DFT results

With r2SCAN+U, we obtain for AmCr$_2$O$_{14}$P$_4$ (No. 2) an energy above hull of 25 meV/atom, a density of 4.33 g/cm³ and a formation energy with spin-orbit coupling of -2.580 eV/atom.
With r2SCAN meta-GGA, we obtain for GaInPt2Ba (P4/nmm, No. 129) a wavelength (dip in reflectance) of 440 nm and a reflectance (dip in reflectance) of 39 %.
Calculations on CuRuZr$_3$ (No. 63) with r2SCAN meta-GGA yield an interband ε2 (0.5 eV) of 82, an interband ε2 (0.75 eV) of 69, an interband ε2 (1 eV) of 52, an interband ε2 (1.25 eV) of 36, an interband ε2 (1.5 eV) of 33 and an interband ε2 (2 eV) of 24.
Calculations on NiPd$_3$Ti$_8$ (No. 123) with r2SCAN meta-GGA yield a permittivity at 633 nm (ε1) of -4.9 and a permittivity at 633 nm (ε2) of 26.
Calculations on Na$_4$PuO$_4$(OH)$_3$·2H$_2$O (No. 2) with r2SCAN shifted to the HSE06 gap yield a refractive index at long wavelengths of 1.69, an electronic permittivity of 2.85, a refractive index at 589 nm of 1.73, a birefringence at long wavelengths of 0.172, a birefringence at 589 nm of 0.192 and a Abbe number of 22.
Calculations on Cu$_2$SbSc$_2$ (No. 127) with r2SCAN meta-GGA yield an absorption of a small sphere in water (400 to 700 nm) of 16 μm²/μm³ and an absorption of a small sphere in water (700 to 1350 nm) of 4.5 μm²/μm³.
Calculations on InSe$_2$Ta$_4$Te$_6$ (No. 44) with r2SCAN+rVV10 shifted to the HSE06 gap yield a calculated onset above band gap of 0.36 eV, an onset of direct absorption at 10 per μm of 1.20 eV, a direct absorption at 589 nm of 18 per μm and an efficiency of an ideal solar cell 0.5 μm thick by direct absorption of 19.8 %.
With r2SCAN+rVV10, we obtain for Bi$_4$Sc$_5$Sn (No. 87) a states at the Fermi level of 0.25 per eV per atom.